Computed values

pyrite-type PbO2 in Pa-3 was studied in DFT (LDA), where its bulk elastic modulus equals 153 GPa. In the lab, PbO2 (III) shows a bulk modulus of 223 GPa.
Within RPA@r2SCAN, orthorhombic Co2IrTa in Amm2 is found to have an E_form of -0.34 eV per atom.